First-principles data

potassium arsenite [#57], +2% biaxial strain in the (100) plane, other dimensions held
functional: GGA-PBEsol
E$_{strain}$: 3.488 meV/atom
average in-plane stress (tensile positive): 1.719 GPa

tausonite (STO), -1.6% uniaxial strain along [111]
functional: PBE+U
E$_{strain}$: 2.934 meV/atom
uniaxial stress (+ tensile, − compressive): -4.681 GPa